Calculated properties

compound; symmetry; functional; result
Mg2Rh3Ga; Cmmm, no. 65; DFT (r2SCAN); resistivity times mean free path along worst axis 11.3 ×10⁻¹⁶ Ω m²
Ta5VW2; I4/mmm, no. 139; DFT (r2SCAN); resistivity times mean free path along worst axis 10.3 ×10⁻¹⁶ Ω m²
MnNi2Cu; P4/mmm, no. 123; DFT (r2SCAN); "resistivity times mean free path along worst axis 11.7 ×10⁻¹⁶ Ω m²; spin polarisation of current 72 %"
TiV6Fe2; C2/m, no. 12; DFT (r2SCAN); resistivity times mean free path along worst axis 17.9 ×10⁻¹⁶ Ω m²
Sr4Au9Al13; P-6m2, no. 187; DFT (r2SCAN); resistivity times mean free path along worst axis 39.1 ×10⁻¹⁶ Ω m²
Zr2Rh5As; Pbam, no. 55; DFT (r2SCAN); resistivity times mean free path along worst axis 509 ×10⁻¹⁶ Ω m²
YSc2Cu3; P4/mmm, no. 123; DFT (r2SCAN); resistivity times mean free path along worst axis 17.2 ×10⁻¹⁶ Ω m²
HfPdAu4; C2/m, no. 12; DFT (r2SCAN); resistivity times mean free path along worst axis 23.1 ×10⁻¹⁶ Ω m²
Ba3Y2ReO9; P-3m1; DFT (r2SCAN); "resistivity times mean free path along worst axis 550 ×10⁻¹⁶ Ω m²; spin polarisation of current 100 %"
CoIr6Ga5; Immm, no. 71; DFT (r2SCAN); "resistivity times mean free path along worst axis 28.4 ×10⁻¹⁶ Ω m²; spin polarisation of current 31 %"
Ni9Ga2Sb; P4/mmm, no. 123; DFT (r2SCAN); resistivity times mean free path along worst axis 147 ×10⁻¹⁶ Ω m²
YCuP2; Fmm2; DFT (r2SCAN); resistivity times mean free path along worst axis 192 ×10⁻¹⁶ Ω m²
CaFeBN; P4/nmm, no. 129; DFT (r2SCAN); "resistivity times mean free path along worst axis 39.1 ×10⁻¹⁶ Ω m²; spin polarisation of current -61 %"
Co5RhGa6; Cmmm, no. 65; DFT (r2SCAN); "resistivity times mean free path along worst axis 29.0 ×10⁻¹⁶ Ω m²; spin polarisation of current 10 %"
YPtAl; Pnma, no. 62; DFT (r2SCAN); resistivity times mean free path along worst axis 25.5 ×10⁻¹⁶ Ω m²
Ti2Fe3; I4/mmm, no. 139; DFT (r2SCAN); "resistivity times mean free path along worst axis 14.0 ×10⁻¹⁶ Ω m²; spin polarisation of current 1 %"